Computed values

F3 Fe1 K1 (#123), applied [001]–[110] shear of +3%
functional: PBEsol
mean nearest-neighbour distance: 2.210 angstrom
minimum first-shell distance around K: 2.872 angstrom
maximum first-shell K–neighbour separation r_max: 2.933 angstrom

InAlSb2 (R3m), +4.5% shear strain between [11-20] and [0001]
functional: PBE
mean nearest-neighbour distance: 2.733 angstrom
minimum first-shell distance around Al: 2.693 angstrom
maximum first-shell Al–neighbour separation r_max: 2.765 angstrom

C1 N3 Nb4 (#164), under biaxial strain of -2.4% in the (11-20) plane, other dimensions fixed
functional: PBEsol
mean nearest-neighbour distance: 2.139 angstrom
minimum first-shell distance around Nb: 2.136 angstrom
maximum first-shell Nb–neighbour separation r_max: 2.199 angstrom

Co1 Ni1 Si2 (#123), cell parameters taken from IrCoSi2
functional: PBE
mean nearest-neighbour distance: 2.492 angstrom
average Ni-site bond length (14 nearest neighbors): 2.682 angstrom

Hf2CSe2 (I4/mmm), on the lattice of Hf2CS2
functional: r2SCAN+D3(BJ)
mean nearest-neighbour distance: 2.399 angstrom
average Se-site bond length (4 nearest neighbors): 2.756 angstrom

Au1 Cu6 (#166), -1.5% [0001] uniaxial strain, lateral dimensions fixed
functional: PBEsol
mean nearest-neighbour distance: 2.495 angstrom
minimum first-shell distance around Au: 2.633 angstrom
maximum first-shell Au–neighbour separation r_max: 2.706 angstrom

Ga2InP3 (P3m1), -2.25% biaxial strain in the (0001) plane, other dimensions held
functional: r²SCAN
mean nearest-neighbour distance: 2.359 angstrom
minimum first-shell distance around In: 2.455 angstrom
maximum first-shell In–neighbour separation r_max: 2.523 angstrom

Ga1 In1 O3 (#194), cell parameters taken from ScInO3
functional: PBE
mean nearest-neighbour distance: 2.084 angstrom
average Ga-site bond length (5 nearest neighbors): 2.027 angstrom

β-Si3N4, under biaxial strain of +2% in the (10-10) plane, other dimensions fixed
functional: PBEsol
mean nearest-neighbour distance: 1.755 angstrom
minimum first-shell distance around N: 1.749 angstrom
maximum first-shell N–neighbour separation r_max: 1.769 angstrom

cubic SrTiO3 (#221), under biaxial strain of +1.6% in the (001) plane, other dimensions fixed
functional: PBE
mean nearest-neighbour distance: 2.151 angstrom
minimum first-shell distance around O: 1.971 angstrom
maximum first-shell O–neighbour separation r_max: 2.002 angstrom

Ca1 O3 Ti1 (#99), cell parameters taken from PbTiO3
functional: PBEsol
mean nearest-neighbour distance: 1.976 angstrom
average Ca-site bond length (8 nearest neighbors): 2.602 angstrom

Ag2 As2 S3 Te3 (#8), under biaxial strain of +1% in the (001) plane, other dimensions fixed
functional: PBE
mean nearest-neighbour distance: 2.478 angstrom
minimum first-shell distance around Ag: 2.582 angstrom
maximum first-shell Ag–neighbour separation r_max: 3.074 angstrom

Ni2AsBr (P-4m2), +3.6% uniaxial strain along [100], other dimensions held
functional: PBEsol
mean nearest-neighbour distance: 2.316 angstrom
minimum first-shell distance around Ni: 2.268 angstrom
maximum first-shell Ni–neighbour separation r_max: 2.443 angstrom

As2 S3, nanosheet
functional: PBE
mean nearest-neighbour distance: 2.323 angstrom
vertical distance between the top and bottom atoms: 6.143 angstrom
lattice constant a: 3.581 angstrom
lattice parameter b: 9.194 angstrom
average distance from the S site to its first coordination shell: 2.507 angstrom

Tl2Ga2Se3Te (P3m1), +2.4% uniaxial strain along [11-20], other dimensions held
functional: PBE+D3(BJ)
mean nearest-neighbour distance: 2.650 angstrom
minimum first-shell distance around Tl: 2.720 angstrom
maximum first-shell Tl–neighbour separation r_max: 2.874 angstrom

As2 In5 P1 Sb2 (#44), under biaxial strain of +3% in the (001) plane, other dimensions fixed
functional: PBE
mean nearest-neighbour distance: 2.733 angstrom
minimum first-shell distance around Sb: 2.878 angstrom
maximum first-shell Sb–neighbour separation r_max: 2.918 angstrom

Pb6HgZnS8 (P2/m), on the lattice of Pb6HgZnSe8
functional: PBE
mean nearest-neighbour distance: 2.696 angstrom
average distance from the S site to its first coordination shell: 2.986 angstrom

Ge1 Ni1 Pd1 Si1 (#6), under biaxial strain of +2% in the (100) plane, other dimensions fixed
functional: PBEsol
mean nearest-neighbour distance: 2.396 angstrom
minimum first-shell distance around Ni: 2.409 angstrom
maximum first-shell Ni–neighbour separation r_max: 2.901 angstrom

Ga4 S1 Se1 Te2, nanosheet
functional: PBEsol
mean nearest-neighbour distance: 2.471 angstrom
vertical distance between the top and bottom atoms: 4.912 angstrom
lattice constant a: 3.863 angstrom
lattice parameter b: 6.683 angstrom
average Ga-site bond length (4 nearest neighbors): 2.508 angstrom

Bi2O2S (R-3m), on the lattice of Bi2O2Se
functional: PBE+D3(BJ)
mean nearest-neighbour distance: 2.444 angstrom
average S-site bond length (6 nearest neighbors): 2.943 angstrom

O2 Si1 (#33), +1.6% [001] uniaxial strain, lateral dimensions fixed
functional: PBEsol
mean nearest-neighbour distance: 1.618 angstrom
minimum first-shell distance around O: 1.618 angstrom
maximum first-shell O–neighbour separation r_max: 1.620 angstrom

O6 Ru1 Sr2 Zr1 (#87), +1.5% [100] uniaxial strain, lateral dimensions fixed
functional: PBE
mean nearest-neighbour distance: 2.144 angstrom
minimum first-shell distance around Zr: 2.082 angstrom
maximum first-shell Zr–neighbour separation r_max: 2.099 angstrom

Cd3 Mg2 Se1 Te4 (#8), cell parameters taken from Mg2Zn3SeTe4
functional: PBE
mean nearest-neighbour distance: 2.661 angstrom
average Cd-site bond length (4 nearest neighbors): 2.717 angstrom

Cd1 Cu2 O4 Sn1 (#164), -3% [1-100] uniaxial strain, lateral dimensions fixed
functional: PBEsol
mean nearest-neighbour distance: 1.886 angstrom
minimum first-shell distance around Sn: 2.178 angstrom
maximum first-shell Sn–neighbour separation r_max: 2.198 angstrom

Al1 I1 Mg1 Se2 (#10), applied [001]–[010] shear of +3.6%
functional: PBEsol
mean nearest-neighbour distance: 2.570 angstrom
minimum first-shell distance around Al: 2.437 angstrom
maximum first-shell Al–neighbour separation r_max: 2.511 angstrom

Co1 Fe1 (#187), under biaxial strain of -1.5% in the (0001) plane, other dimensions fixed
functional: PBE
mean nearest-neighbour distance: 2.462 angstrom
minimum first-shell distance around Fe: 2.462 angstrom
maximum first-shell Fe–neighbour separation r_max: 2.536 angstrom

Cl1 Cu1 P1 Sc1 (#160), cell parameters taken from CuScAsCl
functional: PBE+D3(BJ)
mean nearest-neighbour distance: 2.386 angstrom
average P-site bond length (4 nearest neighbors): 2.307 angstrom

O4 Si1 Sn1 (#4), +1.5% [001] uniaxial strain, lateral dimensions fixed
functional: PBEsol
mean nearest-neighbour distance: 1.677 angstrom
minimum first-shell distance around O: 1.614 angstrom
maximum first-shell O–neighbour separation r_max: 1.641 angstrom

Al1 In1 N1 Sb1 (#160), cell parameters taken from InGaNSb
functional: PBE
mean nearest-neighbour distance: 2.180 angstrom
average distance from the Al site to its first coordination shell: 1.870 angstrom

Ge1 O6 Pb2 Zr1 (#38), under biaxial strain of -3.6% in the (100) plane, other dimensions fixed
functional: PBEsol
mean nearest-neighbour distance: 1.989 angstrom
minimum first-shell distance around Pb: 2.471 angstrom
maximum first-shell Pb–neighbour separation r_max: 2.649 angstrom

I4 Mn1 Pb1 (#166), cell parameters taken from PbCdI4
functional: PBE+D3(BJ)
mean nearest-neighbour distance: 3.091 angstrom
average Mn-site bond length (6 nearest neighbors): 2.960 angstrom

Al1 As1 In2 Sb2 (#156), cell parameters taken from Ga2AlAsSb2
functional: PBEsol
mean nearest-neighbour distance: 2.562 angstrom
average In-site bond length (4 nearest neighbors): 2.642 angstrom